DFT results

r2SCAN+rVV10 run on C₁₀H₁₂CoN₂O₈S₂ in #15 finished: hull distance = 225 meV per atom, cohesive energy per atom = 4.77 eV atom⁻¹, D_calc = 1.93 g/cm3
DFT (r2SCAN) run on Sc₂Rh₃Zn in #164 finished: bulk modulus B_0 = 161 GPa
DFT (r2SCAN) run on LaYIrZn in #216 finished: plasma frequency = 4.70 eV, rms band velocity at the Fermi level = 6.19 ×10⁵ m/s, λ × ρ_0 = 13.8 ×10⁻¹⁶ Ω m²
DFT (r2SCAN) run on La2Pt3CuGe4 in P-4m2 finished: imaginary part of the interband dielectric function at 3 eV = 9.4, imaginary part of the interband dielectric function at 5 eV = 7.8
DFT (r2SCAN) run on Hf₃CoGa₃Ge₂ in #189 finished: partial DOS of Hf 5d states at E_F per eV and Hf atom = 0.76, partial DOS of Co 3d states at E_F per eV and Co atom = 0.45, partial DOS of Ga 4s states at E_F per eV and Ga atom = 0.019, partial DOS of Ga 4p states at E_F per eV and Ga atom = 0.12, partial DOS of Ge 4s states at E_F per eV and Ge atom = 0.013, partial DOS of Ge 4p states at E_F per eV and Ge atom = 0.066
r2SCAN+U run on NiRhF4 in P-1 finished: average nickel spin moment with its induced spin polarisation included = 2 Bohr magnetons
hybrid DFT (HSE06) run on Li3Mn2USe6 in C2/m finished: theoretical energy gap = 1.1 eV
DFT (r2SCAN) run on NaAcTiO₄ in #129 finished: d_NN(Ti–O) = 1.73 Å, d_NN(Na–O) = 2.28 Å, d_NN(Ac–O) = 2.55 Å
DFT (r2SCAN) run on Ca₃NbPd₁₂ in #123 finished: d_NN(Nb–Pd) = 2.73 Å, d_NN(Pd–Pd) = 2.73 Å, d_NN(Ca–Pd) = 2.84 Å
DFT (r2SCAN) run on Cr₂MnFeAl₂ in #99 finished: d_NN(Fe–Al) = 2.52 Å, d_NN(Cr–Fe) = 2.53 Å, d_NN(Cr–Al) = 2.62 Å, d_NN(Cr–Mn) = 2.68 Å
DFT (r2SCAN) run on FeCo7 in Cmmm finished: average Bader volume of Fe = 10.6 Å³, average Bader volume of Co = 11.0 Å³
DFT (r2SCAN) run on La2MgIn5 in I4/mmm finished: lightness (L*) = 88, CIE a* = -2, CIELAB b* (+ yellow, − blue) = 6, CIELAB chroma C* = 6